First-principles data

We ran DFT (r2SCAN) on triclinic Zn$_{7}$Au$_{4}$Cu (P$\bar{1}$, No. 2) and found that its ⟨q$_{Bader}$⟩(Cu) is -0.04 e, its ⟨q$_{Bader}$⟩(Au) is -0.67 e and its ⟨q$_{Bader}$⟩(Zn) is 0.39 e.
We ran DFT (r2SCAN) on triclinic GaFeLa$_{4}$ (P$\bar{1}$, No. 2) and found that its ⟨q$_{Bader}$⟩(La) is 0.75 e, its ⟨q$_{Bader}$⟩(Fe) is -1.29 e and its ⟨q$_{Bader}$⟩(Ga) is -1.69 e.
We ran DFT (r2SCAN) on LaPdPtIn (P-6m2) and found that its ⟨q$_{Bader}$⟩(La) is 1.59 e, its ⟨q$_{Bader}$⟩(Pd) is -0.78 e, its ⟨q$_{Bader}$⟩(Pt) is -1.24 e and its ⟨q$_{Bader}$⟩(In) is 0.43 e.
When PuHBr2 (P63/mmc) is calculated with r2SCAN+rVV10, the ⟨q$_{Bader}$⟩(Pu) is 1.83 e, the ⟨q$_{Bader}$⟩(H) is -0.57 e and the ⟨q$_{Bader}$⟩(Br) is -0.63 e.
We ran r2SCAN+rVV10 on triclinic C$_{14}$H$_{18}$Cl$_{2}$N$_{2}$O$_{2}$ (P$\bar{1}$, No. 2) and found that its ⟨q$_{Bader}$⟩(C) is 0.28 e, its ⟨q$_{Bader}$⟩(H) is 0.11 e, its ⟨q$_{Bader}$⟩(O) is -1.26 e, its ⟨q$_{Bader}$⟩(N) is -1.34 e and its ⟨q$_{Bader}$⟩(Cl) is -0.32 e.
We ran r2SCAN+rVV10 on monoclinic La$_{4}$BaTe$_{5}$ (C2/m, No. 12) and found that its ⟨q$_{Bader}$⟩(Ba) is 1.27 e, its ⟨q$_{Bader}$⟩(La) is 1.52 e and its ⟨q$_{Bader}$⟩(Te) is -1.47 e.
We ran DFT (r2SCAN) on monoclinic GaAgRuLa$_{2}$ (P2$_{1}$/m, No. 11) and found that its ⟨q$_{Bader}$⟩(La) is 1.26 e, its ⟨q$_{Bader}$⟩(Ru) is -1.29 e, its ⟨q$_{Bader}$⟩(Ag) is -1.02 e and its ⟨q$_{Bader}$⟩(Ga) is -0.20 e.
When monoclinic Nb$_{5}$ScC$_{5}$ (C2/m, No. 12) is calculated with DFT (r2SCAN), the ⟨q$_{Bader}$⟩(Sc) is 1.70 e, the ⟨q$_{Bader}$⟩(Nb) is 1.53 e and the ⟨q$_{Bader}$⟩(C) is -1.87 e.
We ran DFT (r2SCAN) on La16Co5Ir3 (Cm) and found that its ⟨q$_{Bader}$⟩(La) is 0.89 e, its ⟨q$_{Bader}$⟩(Co) is -1.64 e and its ⟨q$_{Bader}$⟩(Ir) is -2.02 e.
We ran DFT (r2SCAN) on Ca3Ta4O12F2 (R-3m) and found that its ⟨q$_{Bader}$⟩(Ca) is 1.68 e, its ⟨q$_{Bader}$⟩(Ta) is 3.07 e, its ⟨q$_{Bader}$⟩(O) is -1.31 e and its ⟨q$_{Bader}$⟩(F) is -0.83 e.
When monoclinic SnCuYSe$_{3}$ (P2$_{1}$/m, No. 11) is calculated with DFT (r2SCAN), the ⟨q$_{Bader}$⟩(Y) is 1.93 e, the ⟨q$_{Bader}$⟩(Cu) is 0.31 e, the ⟨q$_{Bader}$⟩(Sn) is 1.04 e and the ⟨q$_{Bader}$⟩(Se) is -1.10 e.
We ran DFT (r2SCAN) on tetragonal Sc$_{8}$MgS$_{4}$ (I4/m, No. 87) and found that its ⟨q$_{Bader}$⟩(Mg) is -1.15 e, its ⟨q$_{Bader}$⟩(Sc) is 1.09 e and its ⟨q$_{Bader}$⟩(S) is -1.90 e.
When tetragonal SnHg$_{2}$GeAs$_{4}$ (I$\bar{4}$, No. 82) is calculated with r2SCAN+rVV10, the ⟨q$_{Bader}$⟩(Hg) is 0.13 e, the ⟨q$_{Bader}$⟩(Sn) is 0.81 e, the ⟨q$_{Bader}$⟩(Ge) is 0.53 e and the ⟨q$_{Bader}$⟩(As) is -0.40 e.
We ran DFT (r2SCAN) on orthorhombic RhCa$_{2}$O$_{3}$ (Immm, No. 71) and found that its ⟨q$_{Bader}$⟩(Ca) is 1.55 e, its ⟨q$_{Bader}$⟩(Rh) is 0.79 e and its ⟨q$_{Bader}$⟩(O) is -1.30 e.
When cubic IrRh$_{6}$Mg (Fm$\bar{3}$m, No. 225) is calculated with DFT (r2SCAN), the ⟨q$_{Bader}$⟩(Mg) is 1.63 e, the ⟨q$_{Bader}$⟩(Rh) is -0.23 e and the ⟨q$_{Bader}$⟩(Ir) is -0.24 e.
When orthorhombic CdCs$_{2}$P$_{2}$O$_{7}$ (Pnma, No. 62) is calculated with DFT (r2SCAN), the ⟨q$_{Bader}$⟩(Cs) is 0.90 e, the ⟨q$_{Bader}$⟩(Cd) is 1.42 e, the ⟨q$_{Bader}$⟩(P) is 3.85 e and the ⟨q$_{Bader}$⟩(O) is -1.56 e.